Simulation summary

Calculations on orthorhombic Ni12CuB5 [Immm, No. 71] with DFT-r2SCAN yield an electrons per atom (filled shells, Ni 3d) of 8.8, a band centre from the Fermi level (filled shells, Ni 3d) of -2.22 eV, an electrons per atom (filled shells, Cu 3d) of 9.7, a band centre from the Fermi level (filled shells, Cu 3d) of -2.95 eV, an electrons per atom (filled shells, B 2p) of 2.7 and a band centre from the Fermi level (filled shells, B 2p) of -5.40 eV.
Calculations on tetragonal Ba2PdGa4Ge3 [P-4m2, No. 115] with DFT-r2SCAN yield an electrons per atom (filled shells, Ga 4p) of 2.1, a band centre from the Fermi level (filled shells, Ga 4p) of -3.80 eV, an electrons per atom (filled shells, Ge 4s) of 1.4, a band centre from the Fermi level (filled shells, Ge 4s) of -8.65 eV, an electrons per atom (filled shells, Ge 4p) of 3.0 and a band centre from the Fermi level (filled shells, Ge 4p) of -3.44 eV.
Calculations on tetragonal Ni9Rh2Cu [P4/mmm, No. 123] with DFT-r2SCAN yield an electrons per atom (filled shells, Ni 3d) of 8.8, a band centre from the Fermi level (filled shells, Ni 3d) of -2.29 eV, an electrons per atom (filled shells, Rh 4d) of 8.4, a band centre from the Fermi level (filled shells, Rh 4d) of -3.19 eV, an electrons per atom (filled shells, Cu 3d) of 9.7 and a band centre from the Fermi level (filled shells, Cu 3d) of -3.00 eV.
Calculations on triclinic C14H10ClNO3S [P-1, No. 2] with r2SCAN+rVV10 yield an electrons per atom (filled shells, N 2p) of 3.2, a band centre from the valence band top (filled shells, N 2p) of -4.85 eV, an electrons per atom (filled shells, S 3p) of 1.5, a band centre from the valence band top (filled shells, S 3p) of -7.63 eV, an electrons per atom (filled shells, Cl 3p) of 5.1 and a band centre from the valence band top (filled shells, Cl 3p) of -2.95 eV.
Calculations on Ti2TcGa [P4/mmm] with DFT-r2SCAN yield an electrons per atom (filled shells, Ti 3d) of 2.9, a band centre from the Fermi level (filled shells, Ti 3d) of -2.10 eV, an electrons per atom (filled shells, Tc 4d) of 6.2, a band centre from the Fermi level (filled shells, Tc 4d) of -2.53 eV, an electrons per atom (filled shells, Ga 4s) of 1.2 and a band centre from the Fermi level (filled shells, Ga 4s) of -7.18 eV.
With r2SCAN+rVV10, we obtain for Cs4PbO4 [P21/c] an electrons per atom (filled shells, Cs 5p) of 5.9, a band centre from the valence band top (filled shells, Cs 5p) of -7.47 eV, an electrons per atom (filled shells, Pb 6s) of 1.2, a band centre from the valence band top (filled shells, Pb 6s) of -7.07 eV, an electrons per atom (filled shells, Pb 6p) of 1.1 and a band centre from the valence band top (filled shells, Pb 6p) of -1.90 eV.
With DFT-r2SCAN, we obtain for tetragonal YbMn2Ge2 [I4/mmm, No. 139] an electrons per atom (filled shells, Ge 4s) of 1.3, a band centre from the Fermi level (filled shells, Ge 4s) of -9.33 eV, an electrons per atom (filled shells, Ge 4p) of 3.3 and a band centre from the Fermi level (filled shells, Ge 4p) of -3.26 eV.
With r2SCAN+rVV10, we obtain for Cs2Sb [Pnma] an electrons per atom (filled shells, Cs 5p) of 6.0, a band centre from the valence band top (filled shells, Cs 5p) of -10.03 eV, an electrons per atom (filled shells, Sb 5s) of 1.8, a band centre from the valence band top (filled shells, Sb 5s) of -7.87 eV, an electrons per atom (filled shells, Sb 5p) of 4.4 and a band centre from the valence band top (filled shells, Sb 5p) of -1.06 eV.
With DFT-r2SCAN, we obtain for monoclinic Sr2NiGe2 [C2/m, No. 12] an electrons per atom (filled shells, Ni 3d) of 8.9, a band centre from the Fermi level (filled shells, Ni 3d) of -1.75 eV, an electrons per atom (filled shells, Ge 4s) of 1.7, a band centre from the Fermi level (filled shells, Ge 4s) of -8.22 eV, an electrons per atom (filled shells, Ge 4p) of 3.5 and a band centre from the Fermi level (filled shells, Ge 4p) of -2.06 eV.
Calculations on monoclinic Ag8ZnAl2 [C2/m, No. 12] with DFT-r2SCAN yield an electrons per atom (filled shells, Ag 4d) of 9.8, a band centre from the Fermi level (filled shells, Ag 4d) of -5.27 eV, an electrons per atom (filled shells, Zn 3d) of 10, a band centre from the Fermi level (filled shells, Zn 3d) of -7.73 eV, an electrons per atom (filled shells, Al 3p) of 2.7 and a band centre from the Fermi level (filled shells, Al 3p) of -3.66 eV.
Calculations on orthorhombic ordered Mg0.5Zn0.5S [Pna2_1, No. 33] with DFT-r2SCAN yield an electrons per atom (filled shells, Zn 3d) of 10, a band centre from the valence band top (filled shells, Zn 3d) of -5.62 eV, an electrons per atom (filled shells, S 3p) of 5.4 and a band centre from the valence band top (filled shells, S 3p) of -1.88 eV.
Calculations on CaPd2GaSi [P4/nmm] with DFT-r2SCAN yield an electrons per atom (filled shells, Si 3p) of 3.1 and a band centre from the Fermi level (filled shells, Si 3p) of -3.42 eV.
With DFT-r2SCAN, we obtain for tetragonal MnRh2Ir [P4/mmm, No. 123] an electrons per atom (filled shells, Mn 3d) of 5.5, a band centre from the Fermi level (filled shells, Mn 3d) of -2.77 eV, an electrons per atom (filled shells, Rh 4d) of 8.2, a band centre from the Fermi level (filled shells, Rh 4d) of -2.91 eV, an electrons per atom (filled shells, Ir 5d) of 7.9 and a band centre from the Fermi level (filled shells, Ir 5d) of -3.21 eV.
With DFT-r2SCAN, we obtain for tetragonal ordered BaIn0.5Al3.5 [P-4m2, No. 115] an electrons per atom (filled shells, Al 3p) of 2.4 and a band centre from the Fermi level (filled shells, Al 3p) of -2.93 eV.
With DFT-r2SCAN, we obtain for RbYbF3 [Pm-3m] an electrons per atom (filled shells, Rb 4p) of 5.9, a band centre from the Fermi level (filled shells, Rb 4p) of -14.63 eV, an electrons per atom (filled shells, Yb 5d) of 0.7, a band centre from the Fermi level (filled shells, Yb 5d) of -8.61 eV, an electrons per atom (filled shells, Yb 4f) of 13.8 and a band centre from the Fermi level (filled shells, Yb 4f) of -0.19 eV.
With r2SCAN+rVV10, we obtain for rhombohedral Y8GeTe4S3 [R-3m, No. 166] an electrons per atom (filled shells, Y 4d) of 2.2, an electrons per atom (filled shells, Ge 4s) of 1.3, a band centre from the Fermi level (filled shells, Ge 4s) of -8.75 eV, an electrons per atom (filled shells, Ge 4p) of 3.2, a band centre from the Fermi level (filled shells, Ge 4p) of -2.25 eV and an electrons per atom (filled shells, Te 5s) of 1.6.
With DFT-r2SCAN, we obtain for orthorhombic Ba2Ni3As4 [Fmmm, No. 69] an electrons per atom (filled shells, As 4p) of 4.0 and a band centre from the Fermi level (filled shells, As 4p) of -2.97 eV.
With DFT-r2SCAN, we obtain for tetragonal V4WRu5 [P4/mmm, No. 123] an electrons per atom (filled shells, V 3d) of 3.8, a band centre from the Fermi level (filled shells, V 3d) of -2.87 eV, an electrons per atom (filled shells, W 5d) of 4.8, a band centre from the Fermi level (filled shells, W 5d) of -2.90 eV, an electrons per atom (filled shells, Ru 4d) of 7.3 and a band centre from the Fermi level (filled shells, Ru 4d) of -3.54 eV.
Calculations on orthorhombic HgIBr [Cmc2_1, No. 36] with r2SCAN+rVV10 yield an electrons per atom (filled shells, Hg 5d) of 9.9, a band centre from the valence band top (filled shells, Hg 5d) of -6.01 eV, an electrons per atom (filled shells, I 5p) of 5.4, a band centre from the valence band top (filled shells, I 5p) of -1.38 eV, an electrons per atom (filled shells, Br 4p) of 5.5 and a band centre from the valence band top (filled shells, Br 4p) of -1.83 eV.
With DFT-r2SCAN, we obtain for K4Hf5O12 [P-3m1] an electrons per atom (filled shells, K 3p) of 6.0, a band centre from the valence band top (filled shells, K 3p) of -11.92 eV, an electrons per atom (filled shells, Hf 5d) of 1.8, a band centre from the valence band top (filled shells, Hf 5d) of -3.11 eV, an electrons per atom (filled shells, O 2p) of 5.0 and a band centre from the valence band top (filled shells, O 2p) of -2.22 eV.
With DFT-r2SCAN, we obtain for Sr2Ag3Au2 [C2/m] an electrons per atom (filled shells, Ag 4d) of 9.9, a band centre from the Fermi level (filled shells, Ag 4d) of -4.76 eV, an electrons per atom (filled shells, Au 5d) of 9.8 and a band centre from the Fermi level (filled shells, Au 5d) of -4.53 eV.
Calculations on ZnPaMo2O8 [I-4] with r2SCAN+U yield an electrons per atom (filled shells, Mo 4d) of 3.6, a band centre from the valence band top (filled shells, Mo 4d) of -4.50 eV, an electrons per atom (filled shells, O 2p) of 4.8 and a band centre from the valence band top (filled shells, O 2p) of -4.17 eV.
Calculations on orthorhombic NbO2F [Amm2, No. 38] with DFT-r2SCAN yield an electrons per atom (filled shells, Nb 4d) of 2.4, a band centre from the valence band top (filled shells, Nb 4d) of -3.85 eV, an electrons per atom (filled shells, O 2p) of 4.8, a band centre from the valence band top (filled shells, O 2p) of -2.16 eV, an electrons per atom (filled shells, F 2p) of 5.5 and a band centre from the valence band top (filled shells, F 2p) of -4.76 eV.
With r2SCAN+rVV10, we obtain for monoclinic Cs2NaInBr4 [P2/m, No. 10] an electrons per atom (filled shells, Cs 5p) of 6.0, a band centre from the valence band top (filled shells, Cs 5p) of -8.09 eV, an electrons per atom (filled shells, In 5s) of 1.9, a band centre from the valence band top (filled shells, In 5s) of -2.34 eV, an electrons per atom (filled shells, In 5p) of 0.9 and an electrons per atom (filled shells, Br 4p) of 5.7.
With DFT-r2SCAN, we obtain for monoclinic Zr2Rh2Ge [C2/c, No. 15] an electrons per atom (filled shells, Zr 4d) of 2.9, a band centre from the Fermi level (filled shells, Zr 4d) of -2.36 eV, an electrons per atom (filled shells, Rh 4d) of 8.3, a band centre from the Fermi level (filled shells, Rh 4d) of -2.84 eV, an electrons per atom (filled shells, Ge 4s) of 1.3 and a band centre from the Fermi level (filled shells, Ge 4s) of -9.47 eV.
With r2SCAN+rVV10, we obtain for Y8Sb3PTe4 [R-3m] an electrons per atom (filled shells, Y 4d) of 2.1, an electrons per atom (filled shells, Sb 5s) of 1.5, a band centre from the Fermi level (filled shells, Sb 5s) of -9.98 eV, an electrons per atom (filled shells, Sb 5p) of 3.9, a band centre from the Fermi level (filled shells, Sb 5p) of -3.04 eV and an electrons per atom (filled shells, P 3p) of 4.0.
Calculations on orthorhombic K4Br2ClF [Imma, No. 74] with r2SCAN+rVV10 yield an electrons per atom (filled shells, F 2p) of 5.8 and a band centre from the valence band top (filled shells, F 2p) of -1.67 eV.
Calculations on cubic Li2RhAl [F-43m, No. 216] with DFT-r2SCAN yield an electrons per atom (filled shells, Rh 4d) of 8.7, a band centre from the Fermi level (filled shells, Rh 4d) of -2.31 eV, an electrons per atom (filled shells, Al 3p) of 2.3 and a band centre from the Fermi level (filled shells, Al 3p) of -2.59 eV.
Calculations on Mg2CoH4 [Cmcm] with DFT-r2SCAN yield an electrons per atom (filled shells, Co 3d) of 8.2, a band centre from the valence band top (filled shells, Co 3d) of -2.29 eV, an electrons per atom (filled shells, H 1s) of 1.5 and a band centre from the valence band top (filled shells, H 1s) of -5.84 eV.
With DFT-r2SCAN, we obtain for monoclinic Na3PuV2S6 [C2/m, No. 12] an electrons per atom (filled shells, Pu 6d) of 2.4, an electrons per atom (filled shells, Pu 5f) of 5.1, a band centre from the valence band top (filled shells, Pu 5f) of -1.53 eV, an electrons per atom (filled shells, V 3d) of 3.6, a band centre from the valence band top (filled shells, V 3d) of -1.65 eV and an electrons per atom (filled shells, S 3p) of 4.8.
With DFT-r2SCAN, we obtain for Ce3Pb4Sn3 [Cmmm] an electrons per atom (filled shells, Ce 5d) of 2.2, a band centre from the Fermi level (filled shells, Ce 5d) of -2.26 eV, an electrons per atom (filled shells, Ce 4f) of 1.2, a band centre from the Fermi level (filled shells, Ce 4f) of -0.40 eV, an electrons per atom (filled shells, Pb 6s) of 1.6 and a band centre from the Fermi level (filled shells, Pb 6s) of -8.47 eV.
With r2SCAN+rVV10, we obtain for monoclinic Sr6Bi3Sb [P2_1/c, No. 14] an electrons per atom (filled shells, Sb 5p) of 5.0 and a band centre from the valence band top (filled shells, Sb 5p) of -1.11 eV.